First-principles data

With HSE, we obtain for KCuH3 (space group I4/mcm) (remark: doubtful: the step to a band edge, which was taken from another method's bands, may not hold here) a calculated E_LUMO − E_HOMO of 0.000 eV.
With GGA-PBEsol, we obtain for the (010) surface of Cs2Te (space group Pnma) (8.6 Å film) a CBM depth below vacuum of 1.70 eV. Experiment gives Cs2Te (Pnma) an electron affinity of 0.2 eV.
Calculations on a neutral Ti vacancy in Ti2CN (space group R-3m) (28-atom cell, from the pure elements) with rSCAN (remark: doubtful: it includes the strain energy of another functional's geometry) yield a ΔEf of 5.81 eV.
With GGA-PBE, we obtain for InAlPSb (11-20) (space group No. 156) (8.5 Å slab) a mean nearest-neighbor separation of 2.513 Å, a separation of the film's two opposite outermost atomic planes of 7.702 Å and a minimum interatomic distance of 2.354 Å.